crystal  symmetry  method  mean atomic volume [Å^3/atom]
Mg2Zn2Te3Se  Pm  PBEsol  29